r2SCAN gives Sr6Au2N (space group P2_1/c) a D(E_F) with spin-orbit interaction of 0.56 per eV per atom.

r2SCAN gives Ca2SnIrO6 (space group P2_1/c) a 2p orbital population per O atom (occupied states) of 5.1 and an occupied O 2p band center relative to the valence band maximum of -3.78 eV.

r2SCAN+rVV10 gives Cs3Nb2Br9 (space group P6_3/mmc) a maximum sphere-projected spin moment of 0.60 Bohr magnetons and a min E(other magnetic orders) − min E(altermagnetic orders) of -175 meV per magnetic atom.

r2SCAN gives PdAu4Zn (space group C2/m) a calculated energy gap of 0.00 eV.

r2SCAN gives SrMg2Al (space group Cmcm) a reflectance at 450 nm of 70 %, a reflectance at 550 nm of 70 %, a reflectance at 633 nm of 68 % and a reflectance at 650 nm of 67 %.

r2SCAN predicts that YFe3Si2 (space group P6_3/mmc) has an absorption cross section per unit volume of a small sphere in water from 400 to 700 nm of 18 μm²/μm³ and an absorption cross section per unit volume of a small sphere in water from 700 to 1350 nm of 6.0 μm²/μm³.

r2SCAN+rVV10 gives Se2F (space group P1) a hole effective mass at 7° from [011] of 0.13 m₀, a hole effective mass at 18° from [01−1] of 2.4 m₀ and a hole eff. mass (17° from bc-plane normal) of 2.5 m₀.

r2SCAN+rVV10 predicts that Li2CdSnBr6 (space group R3) has a ⟨q_Bader⟩(Li) of 0.91 e, a ⟨q_Bader⟩(Cd) of 1.10 e, a ⟨q_Bader⟩(Sn) of 1.21 e and a ⟨q_Bader⟩(Br) of -0.69 e.

r2SCAN predicts that FeNiAs (space group Pm) has an average Bader volume of Fe of 11.0 Å3, an average Bader volume of Ni of 11.2 Å3 and an average Bader volume of As of 16.3 Å3.

r2SCAN gives V2Rh5Ir (space group Amm2) an interband ε_2 at 3 eV of 29 and an interband ε_2 at 5 eV of 8.0.

r2SCAN+rVV10 shifted to the HSE06 gap gives TlSrTeI (space group R3m) a direct-transition absorption onset at α = 1 × 10⁴ cm⁻¹ of 3.23 eV, a calculated absorption onset relative to the band gap of 0.28 eV, a direct-transition absorption onset at α = 10 × 10⁴ cm⁻¹ of 3.57 eV, a direct contribution to the absorption coefficient at 589 nm of 0.00 per μm and a photovoltaic efficiency limit of a 0.5 μm film from direct optical transitions of 3.2 %.

r2SCAN predicts that PtAu2Sn6 (space group P-31m) has a N(E_F) of 0.39 per eV per atom.

r2SCAN gives Cu2ZnIn2S5 (space group Cm) a shear modulus μ of 28.5 GPa, a Young's modulus of 75.7 GPa, a Poisson ratio (ν) of 0.33, a ρ of 4.63 g cm⁻³, a bulk modulus (K) of 74.0 GPa and a universal anisotropy of 1.0.

r2SCAN gives CaGaB3O7 (space group Cmme) a ratio of bulk to shear moduli (K/G) of 1.65, a longitudinal sound velocity of 9.31 km/s, a transverse acoustic velocity of 5.39 km/s, an average elastic wave velocity v_m of 5.98 km/s, a Debye temperature T_D of 864 K and a minimum lattice contribution to the thermal conductivity of 2.6 W/(m K).

r2SCAN+rVV10 gives Y6Te3Se2 (space group R-3m) a 4d orbital population per Y atom (occupied states) of 2.2, an occupied Y 4d band centre relative to E_F of -2.97 eV, a 5s orbital population per Te atom (occupied states) of 1.6, an occupied Te 5s band centre relative to E_F of -12.95 eV, a 5p orbital population per Te atom (occupied states) of 4.5 and an occupied Te 5p band centre relative to E_F of -4.63 eV.

HSE06 predicts that FePd2Cu2 (space group C2/m) has a calculated energy gap of 0.00 eV.